First-principles data

Task: estimate the HSE06 hybrid DFT result for a substitutional Pm impurity at the Cd site in Cd2 Mg1 S1 Se2 (Cmc2₁, No. 36) (remark: 4f levels left out).
Answer: charge-state transition level (+1/0) referenced to the VBM 2.43 eV and charge-state transition level (+1/0) under the CBM 0.04 eV